1. Br6Li2Th (space group P-31m, trigonal), 2D form, 1-layer slab: r2SCAN+D3(BJ) computed energy band gap 4.54 eV